Simulation summary

Na3NbO4 (space group C2/m) / r2SCAN / elastic stiffness constant C11: 161 GPa / elastic stiffness constant C12: 49.4 GPa / elastic stiffness constant C13: 30.4 GPa / elastic stiffness constant C22: 151 GPa / elastic stiffness constant C23: 25.8 GPa / elastic stiffness constant C33: 153 GPa